Calculated properties

Task: estimate the r²SCAN ΔSCF on r²SCAN+rVV10 geometries result for an O atom (bonded to C and Ti, and to Rh of the surface; one of 3 alike) of intact adsorbed Ti(OMe)4 on clean Rh(111) (coverage 1.01 per nm²) (remark: not checked against measurements).
Answer: core-level O 1s binding-energy shift (relative to O bonded to C and Ti in gaseous Ti(OMe)4, after adding the adsorbate-free surface's work function) -0.98 eV, initial-state part of the O 1s shift (relative to O bonded to C and Ti in gaseous Ti(OMe)4, after adding the adsorbate-free surface's work function) 1.57 eV and final-state (screening) part of the O 1s shift (relative to O bonded to C and Ti in gaseous Ti(OMe)4, after adding the adsorbate-free surface's work function) -2.55 eV

Q: What does HSE06 ΔSCF give for an O atom (bonded to 2 Si at 1.58 to 1.68 Å with an angle of 159°; 2.6 Å from the defect's centre; 0.6 Å into the amorphous SiO2 from the interface) at a regular Si-Si bond with added F (charge +1; 0.2 Å into the amorphous SiO2 from the interface) in a stack of SiO2/Si(001) (remark: atoms' shifts narrowly missed their lab check; one small model of the interface)?
A: The O 1s core-level shift (CLS) referenced to the same atom in the defect-free cell is 1.39 eV.

Task: estimate the HSE06 ΔSCF on r²SCAN+rVV10 geometries result for an O atom (in HO2; bonded to H and O; donating an H bond to N) of reacted O2 (turned into HO2 (with H from the slab, on Si)) on β-Si3N4(0001) with 6.0 Si-H and 6.0 NH per nm² (coverage 0.67 per nm²) (remark: not checked against measurements; other products may be lower; less sure, as electrons probably drifted into a level that the hole pulls down).
Answer: EB(O 1s) − EB(O 1s of O bonded to 2 H in gas-phase H2O) -2.27 eV

Q: What does PBEsol ΔSCF on r²SCAN geometries give for the In-In pair (InGa–InGa) in beta-gallium sesquioxide (charge 0, on the Ga site with 6 O at 1.94 to 2.07 Å, atom: O with 3 Ga at 1.85 to 1.95 Å, 3.3 Å from the defect) (remark: such values missed their lab check)?
A: The O 1s core-level shift relative to the same site in the perfect crystal is 0.11 eV and the O 1s BE shift referenced to the mean over O sites in the pristine host is 0.22 eV.

Q: What does PBEsol ΔSCF on r²SCAN geometries give for the Ge-Ta pair (GeZr–TaZr) in monoclinic zirconium(IV) oxide (charge -1, atom: O with 1 Ta at 2.07 Å and 2 Zr at 2.15 to 2.17 Å, 2.1 Å from the defect) (remark: such values missed their lab check)?
A: The O 1s core-level shift relative to the same site in the perfect crystal is -0.53 eV and the O 1s BE shift referenced to the mean over O sites in the pristine host is -0.31 eV.

Q: What does HSE06 ΔSCF on r²SCAN geometries give for an O atom (neighbours Ga at 1.89 Å (which has 4 O), Zn at 1.93 Å (3 O), In at 2.24 Å (5 O), In at 2.32 Å (5 O); 3.08 Å from the defect) at an O vacancy with one H 6.0 Å away (charge -1; as H on metal; the missing O was bonded to 1 In and 2 Ga; the metals nearest to the vacant site are In at 2.0 Å, Zn at 2.3 Å, Ga at 2.5 Å, Ga at 3.0 Å and In at 3.1 Å) in non-crystalline In–Ga–Zn oxide with [In]:[Ga]:[Zn] = 2:3:1 (remark: not checked against measurements; a learned potential made the glass; it may ionize in a larger cell; metals trap two of the electrons, and in HSE06 such forms are almost never as stable as charge +1; without the cell's charged background, about 0.2 eV higher per unit of positive charge)?
A: The core-electron binding energy shift ΔCEBE of O 1s from the O mean in the defect-free film is 0.87 eV.

Task: estimate the PBEsol ΔSCF on HSE06 geometries result for an O atom (bonded to 2 Zn at 1.98 to 2.00 Å and 2 In at 2.19 Å; 2.7 Å from the defect's centre; 6.4 Å into the amorphous InGaZnO4 from the interface) at interstitial O (charge -2; 4.4 Å into the amorphous InGaZnO4 from the interface) in a stack of a-SiO2 on a-InGaZnO4 (remark: atoms' shifts narrowly missed their lab check; one small model of the interface; atoms move off their sites; not converged with the cell's size).
Answer: O 1s core-level shift (CLS) referenced to the same atom in the defect-free cell -0.46 eV and O 1s initial-state shift referenced to the same atom without the defect -0.49 eV

Q: What does PBEsol ΔSCF on HSE06 geometries give for an O atom (bonded to 3 Al at 1.77 to 1.80 Å; 2.5 Å from the defect's centre; 3.7 Å into the amorphous Al2O3 from the interface) at interstitial O (charge -2; 2.8 Å into the amorphous Al2O3 from the interface) in a stack of a-Al2O3 on a-InGa3Zn2O8 (remark: atoms' shifts narrowly missed their lab check; one small model of the interface; includes a wider rearrangement of the stack)?
A: The O 1s XPS peak shift toward higher binding energy from the average position inside the amorphous Al2O3 before the defect is introduced is -1.41 eV, the ΔE_init(O 1s) relative to the mean binding energy inside defect-free a-Al2O3 is -1.49 eV and the core-hole screening part of the oxygen 1s XPS peak shift from the mean position inside the defect-free amorphous Al2O3 layer is 0.08 eV.

Task: estimate the HSE06 ΔSCF on r²SCAN geometries result for an O atom (of a hydroxyl; neighbours Zn at 2.05 Å (which has 4 O), In at 2.13 Å (6 O), In at 2.26 Å (5 O); H at 0.983 Å; 0.98 Å from the defect) at interstitial H (charge -1; as a hydroxyl; nearest metals In at 2.4 Å, In at 2.5 Å, Zn at 2.6 Å, In at 2.7 Å and In at 2.8 Å) in amorphous ternary oxide containing indium and zinc in a mole ratio of 2 to 1 (remark: a learned potential made the glass; it may ionize in a larger cell; metals trap two of the electrons, and in HSE06 such forms are almost never as stable as charge +1; includes a lasting rearrangement of the glass; without the cell's charged background, about 0.2 eV higher per unit of positive charge).
Answer: core-electron binding energy shift ΔCEBE of O 1s from the O mean in the defect-free film 1.25 eV

Task: estimate the HSE06 ΔSCF on r²SCAN geometries result for an O atom (neighbours Ga at 1.83 Å (which has 4 O), Zn at 2.04 Å (4 O), Zn at 2.08 Å (4 O), Zn at 2.23 Å (5 O); 3.88 Å from the defect) at an O vacancy (charge +2; the missing O was bonded to 4 Zn; nearest metals Zn at 1.6 Å, Zn at 1.9 Å, Zn at 2.2 Å, Zn at 2.5 Å and Zn at 3.1 Å) in amorphous ternary oxide containing gallium and zinc in a mole ratio of 1 to 5 (remark: not checked against measurements; a learned potential made the glass; includes a lasting rearrangement of the glass; without the cell's charged background, about 0.2 eV higher per unit of positive charge).
Answer: core-electron binding energy shift ΔCEBE of O 1s from the O mean in the defect-free film -0.08 eV

Q: What does r²SCAN ΔSCF on r²SCAN+rVV10 geometries give for an O atom (in C4H13N2O3Si; bonded to H and O; accepting an H bond from O, donating an H bond to O) of the adsorbed product of the step O-SiH(NMe2)2* + O3 → O-Si(NMe2)2(OOOH)* (earlier: SiH(NMe2)3 binds at O-H and loses NMe2 as HNMe2) on (101) surface of α-cristobalite SiO2 with a single-silanol density of 4.9 nm⁻² (coverage 0.61 per nm²) (remark: not checked against measurements; the product may have lower forms; less sure, as electrons probably drifted into a level that the hole pulls down)?
A: The O 1s core-level shift (CLS) from O bonded to O in the free O3 molecule is -1.96 eV and the final-state effect on the oxygen 1s core-level shift from oxygen bonded to another O atom in an isolated O3 molecule is -1.40 eV.

Task: estimate the PBEsol ΔSCF on r²SCAN geometries result for the vacancy-H pair (V(Si)–H(i)) in zircon (ZrSiO4) (charge -3, atom: O with 2 Zr at 1.92 to 2.04 Å, 1.7 Å from the defect) (remark: such values missed their lab check).
Answer: binding-energy shift of the O 1s photoemission peak from its position in the defect-free material -2.82 eV

Q: What does HSE06 ΔSCF on r²SCAN geometries give for an O atom (neighbours Ga at 1.89 Å (which has 3 O), Zn at 1.91 Å (4 O), Zn at 2.01 Å (4 O); 3.41 Å from the defect) at an O vacancy holding one H (charge -1; as H on metal; the missing O was bonded to 1 Ga and 3 Zn; nearest metals Ga at 1.7 Å, Zn at 1.9 Å, Zn at 2.1 Å, Zn at 2.3 Å and Ga at 3.5 Å) in amorphous Ga-Zn oxide (Ga:Zn = 1:2) (remark: not checked against measurements; a learned potential made the glass; metals trap two of the electrons, and in HSE06 such forms are almost never as stable as charge +1; without the cell's charged background, about 0.2 eV higher per unit of positive charge)?
A: The core-electron binding energy shift ΔCEBE of O 1s from the O mean in the defect-free film is -0.80 eV.

Task: estimate the RPBE ΔSCF on r²SCAN+rVV10 geometries result for an O atom (in C10H14CuO4; bonded to C and Cu; one of 2 alike) of the adsorbed product of the step Cu(acac)2 → Cu(acac)* + acac* on bare Cu(111) (coverage 1.14 per nm²) (remark: not checked against measurements; the product may have lower forms).
Answer: XPS chemical shift of O 1s vs. O bonded to 2 H in H2O(g) (adsorbate-free surface work function added) -4.41 eV

Q: What does HSE06 ΔSCF give for an O atom (bonded to 2 Al at 1.75 to 1.77 Å with an angle of 110°; 4.8 Å into the amorphous Al2O3 from the interface) in a stack of a-HfO2 on a-Al2O3 (remark: atoms' shifts narrowly missed their lab check; one small model of the interface)?
A: The oxygen 1s binding energy minus its average over the interior of the amorphous Al2O3 layer is -0.46 eV.

Q: What does HSE06 ΔSCF give for an O atom (bonded to 3 Al at 1.75 to 1.86 Å; 1.6 Å from the defect's centre; 2.2 Å into the amorphous Al2O3 from the interface) at an O vacancy (charge 0; 1.7 Å into the amorphous Al2O3 from the interface) in a stack of Al2O3/cation-terminated In0.5Ga0.5As(001) (remark: atoms' shifts narrowly missed their lab check; one small model of the interface; the alloy is an ordered stand-in; includes a wider rearrangement of the stack; its carriers may lie in a trap of the stack's own)?
A: The O 1s core-level shift (CLS) referenced to the same atom in the defect-free cell is 2.48 eV.

Q: What does LAK ΔSCF on r²SCAN geometries give for an O atom (neighbours Ga at 1.84 Å (which has 4 O), Ga at 1.85 Å (4 O), Ga at 1.97 Å (5 O); 2.57 Å from the defect) at an O vacancy holding one H (charge +1; as H on metal; the missing O was bonded to 3 Ga; nearest metals Ga at 2.0 Å, Ga at 2.1 Å, Ga at 2.2 Å, In at 3.5 Å and In at 3.7 Å) in amorphous ternary oxide containing indium and gallium in a mole ratio of 1 to 5 (remark: not checked against measurements; a learned potential made the glass; without the cell's charged background, about 0.2 eV higher per unit of positive charge)?
A: The core-electron binding energy shift ΔCEBE of O 1s from the O mean in the defect-free film is 0.60 eV.

Q: What does HSE06 ΔSCF on r²SCAN geometries give for an O atom (neighbours Ga at 1.95 Å (which has 5 O), Ga at 1.99 Å (5 O), In at 2.15 Å (5 O), In at 2.49 Å (5 O); 2.69 Å from the defect) at an O vacancy holding one H (charge +1; as H on metal; the missing O was bonded to 3 In and 1 Ga; nearest metals Ga at 1.9 Å, In at 2.1 Å, In at 2.3 Å, In at 2.7 Å and In at 3.6 Å) in amorphous ternary oxide containing indium and gallium in a mole ratio of 1 to 2 (remark: not checked against measurements; a learned potential made the glass; without the cell's charged background, about 0.2 eV higher per unit of positive charge)?
A: The core-electron binding energy shift ΔCEBE of O 1s from the O mean in the defect-free film is 0.28 eV.

Q: What does r²SCAN ΔSCF give for an O atom (neighbours Zn at 1.90 Å (which has 4 O), Ga at 1.92 Å (4 O), Zn at 1.96 Å (4 O), In at 2.27 Å (6 O); 2.8 Å from the defect) at an O vacancy (charge +2; the missing O was bonded to 2 In and 1 Zn; nearest metals Zn at 2.4 Å, Zn at 2.6 Å, In at 2.7 Å, In at 3.0 Å and In at 3.1 Å) in non-crystalline In–Ga–Zn oxide with [In]:[Ga]:[Zn] = 2:1:3 (remark: not checked against measurements; a learned potential made the glass; without the cell's charged background, about 0.2 eV higher per unit of positive charge)?
A: The core-electron binding energy shift ΔCEBE of O 1s from the O mean in the defect-free film is 0.74 eV.

Q: What does HSE06 ΔSCF on r²SCAN geometries give for La on Zr's site next to a vacancy of O in HfZrO4 [Pc] (polar orthorhombic phase, Hf and Zr in alternate (001) planes, charge -3, on the O site with 2 Zr at 2.04 to 2.16 Å and 1 Hf at 2.13 Å, atom: O with 2 Hf at 2.09 to 2.21 Å, 1 Zr at 2.16 Å and 1 La at 2.53 Å, 2.5 Å from the defect) (remark: such values missed their lab check)?
A: The O 1s core-level shift relative to the same site in the perfect crystal is -0.78 eV and the O 1s BE shift referenced to the mean over O sites in the pristine host is -0.55 eV.

Task: estimate the LAK ΔSCF on r²SCAN geometries result for an O atom (neighbours In at 2.09 Å (which has 5 O), In at 2.18 Å (5 O), In at 2.25 Å (5 O), In at 2.35 Å (5 O); 2.8 Å from the defect) at interstitial H (charge -1; as H on metal; nearest metals In at 1.9 Å, In at 2.2 Å, Ga at 2.9 Å, Zn at 2.9 Å and In at 3.1 Å) in non-crystalline In–Ga–Zn oxide with [In]:[Ga]:[Zn] = 10:1:1 (remark: not checked against measurements; a learned potential made the glass; usually not the lowest form at this charge; without the cell's charged background, about 0.2 eV higher per unit of positive charge).
Answer: core-electron binding energy shift ΔCEBE of O 1s from the O mean in the defect-free film 0.10 eV

Q: What does HSE06 ΔSCF give for an O atom (bonded to 1 H at 1.00 Å and 3 Hf at 2.17 to 2.31 Å; bonded to the added H; 3.3 Å into the amorphous HfO2 from the interface) at an O vacancy with added 2 H (charge +4; 1.0 Å into the amorphous HfO2 from the interface) in a stack of a-HfO2 on a-InGa3Zn2O8 (remark: atoms' shifts narrowly missed their lab check; one small model of the interface; includes a wider rearrangement of the stack; the passivant doesn't stay bonded at the defect)?
A: The O 1s XPS peak shift toward higher binding energy from the average position inside the amorphous HfO2 before the defect is introduced is 2.05 eV.

Task: estimate the r²SCAN ΔSCF result for an O atom (of a hydroxyl; neighbours Zn at 1.93 Å (which has 4 O), Zn at 1.96 Å (4 O); H at 0.985 Å; 0.99 Å from the defect) at interstitial H (charge -1; as a hydroxyl; nearest metals Zn at 2.4 Å, In at 2.5 Å, Zn at 2.6 Å, Zn at 3.0 Å and In at 3.0 Å) in non-crystalline In–Ga–Zn oxide with [In]:[Ga]:[Zn] = 2:1:2 (remark: a learned potential made the glass; it may ionize in a larger cell; metals trap two of the electrons, and in HSE06 such forms are almost never as stable as charge +1; includes a lasting rearrangement of the glass; without the cell's charged background, about 0.2 eV higher per unit of positive charge).
Answer: core-electron binding energy shift ΔCEBE of O 1s from the O mean in the defect-free film 0.85 eV

Q: What does LAK ΔSCF on r²SCAN geometries give for a random atom in amorphous In-Ga-Zn oxide (In:Ga:Zn = 2:1:1) (defect-free) (remark: not checked against measurements; a learned potential made the glass)?
A: The O 1s core-level binding energy shift relative to the O average in the defect-free film, averaged over the 7 sites bonded to 3 In and 1 Ga is 0.17 eV, the mean shift in O 1s core-electron binding energy (ΔCEBE) across the 7 sites whose first coordination shell is 4 In, measured from the O average in the defect-free film is -0.20 eV and the mean O 1s core-level binding-energy shift over the 4 sites bonded to 1 In, 2 Ga and 1 Zn (relative to the O mean in the defect-free film) is 0.59 eV.